Calculated properties

Crystal  System  Functional  Remark  Result
the gas-phase abstraction SiH(CH3)3 + NH2 → Si(CH3)3 + NH3  -  PBE0-D3(BJ)//ωB97X-D3(BJ)  the same calculation in ωB97M-V missed its lab check on activation energies  298 K activation enthalpy for the doublet channel measured from the separated-reactant asymptote 1.2 kJ/mol
gas-phase reaction of RhCl₃ with CH₃C(O)OH to form Rh(CH₃C(O)O)Cl₂ by proton transfer and HCl elimination  -  CCSD(T)//ωB97X-D3(BJ)  the same calculation in ωB97M-V missed its lab check on activation energies; a ground state's spin is unsure; its basis overbinds saddles with such heavy atoms, so the barrier is probably too low  ΔH‡(298 K) relative to separated reactants on the triplet surface -23.3 kJ/mol
abstraction B(CH₃)₃(g) + OH(g) → B(CH₂)(CH₃)₂(g) + H₂O(g)  -  r2SCAN-D4//ωB97X-D3(BJ)  the same calculation in ωB97M-V missed its lab check on activation energies  298 K activation enthalpy for the doublet channel measured from the separated-reactant asymptote -24.0 kJ/mol
the gas-phase protolysis MoO(OH)2Cl2 + H2O → MoO(OH)3Cl + HCl  -  PW6B95-D3(BJ)//ωB97X-D3(BJ)  the same calculation in ωB97M-V missed its lab check on activation energies; the saddle lies below the separated products  Δ‡H at 298 K (singlet PES, referenced to separated reactants) 9.3 kJ/mol
the gas-phase protolysis NiCl2 + HBr → NiBrCl + HCl  -  CCSD(T)//ωB97X-D3(BJ)  the same calculation in ωB97M-V missed its lab check on activation energies; the saddle lies below the separated products; a large T1 diagnostic; its basis overbinds saddles with such heavy atoms, so the barrier is probably too low  ΔH‡(298 K) relative to separated reactants on the triplet surface -16.7 kJ/mol
gas-phase silylation Sc(Me-amd)Cp2 + SiH4 → Sc(SiH3)Cp2 + HMe-amd  HMe-amd: N,N'-dimethylacetamidine, Me-amd: N,N'-dimethylacetamidinate  PBE0-D3(BJ)//ωB97X-D3(BJ)  not checked against measurements; the saddle lies below the separated products  Δ‡H at 298 K (singlet PES, referenced to separated reactants) 98.9 kJ/mol
the gas-phase addition MoO2Br2 + HCOOH → MoO(HCOO)(OH)Br2  -  PBE0-D3(BJ)//ωB97X-D3(BJ)  not checked against measurements  Δ‡H at 298 K (singlet PES, referenced to separated reactants) 8.8 kJ/mol
ligand-exchange pathway from NbBr₅ + SiH₂Cl₂ to NbHBr₄ + SiHBrCl₂ in the gas phase  -  ωB97M-V//ωB97X-D3(BJ)  not checked against measurements  Δ‡H at 298 K (singlet PES, referenced to separated reactants) 59.9 kJ/mol